Calculated properties

HSE06 run on Rb2KCdF5 in P4/mmm finished: calculated E_gap = 5.85 eV
r²SCAN run on Nb4CoSi in P4/mcc finished: bulk modulus K = 200 GPa
HSE06 run on Y3SbSe6 in P21/m finished: calculated E_gap = 1.92 eV
PBE run on Cs4Cl3 in P4/mmm finished: calculated E_gap = 0.00 eV
r2SCAN+rVV10 run on Cs2Au3As2 in P-3m1 finished: crystallographic density Dx = 6.92 g cm⁻³, decomposition energy (negative if stable) = 41 meV per atom, crystal binding energy relative to isolated atoms = 3.18 eV/atom
PBEsol run on CaNiSn in P4/nmm finished: crystallographic density Dx = 5.51 g cm⁻³, electronic DOS g(EF) = 0.73 per eV per atom
r²SCAN run on CaGeF6 in P42/mcm finished: calculated lowest direct bandgap = 6.96 eV
r2SCAN+rVV10 run on Mn2O3 (manganese sesquioxide) in Iba2 finished: calculated E_gap = 1.21 eV [experiment: Mn2O3 (ζ, perovskite, P-1): band gap = 0.45 eV (direct)]
HSE06 run on Nb(BO3)(TeO3) in Pc finished: atomic volume = 15.4 Å3/atom
PBE run on YNi in P63/mmc finished: magnetic moment per atom = 0.00 Bohr magnetons per atom
diffusion Monte Carlo on cohesion (with LDA's fixed nodes) run on LiScSi in F-43m finished: E_coh (DMC) = 3.69 eV/atom
PBE run on BeB2O4 in P21/m finished: atomic volume = 7.3 Å3/atom
r²SCAN run on TiBeAs in I4/mmm finished: calculated E_gap = 0.00 eV
r²SCAN run on perovskite-type DyRh3B finished: crystallographic density Dx = 11.04 g cm⁻³, decomposition energy (negative if stable) = -53 meV per atom, electronic DOS g(EF) = 0.60 per eV per atom
r2SCAN+U run on PrNiO3 in Pnma (remark: 4f moments left out) finished: magnetic moment per atom = 0.20 Bohr magnetons per atom
rev-vdW-DF2 run on CsTaCl6 (cesium hexachlorotantalate(V)) in C2/c finished: calculated lowest direct bandgap = 2.78 eV